HSE06+D3(BJ) predicts that bismuth substituting for sulfur in triclinic Zr5S2Se8 (#2) (1 in 4) has a theoretical HOMO-LUMO energy gap ΔE_HL of 0.000 eV.

DFT-HSE06 gives orthorhombic HfCoP (hafnium cobalt phosphide) (#62) a theoretical HOMO-LUMO energy gap ΔE_HL of 0.000 eV.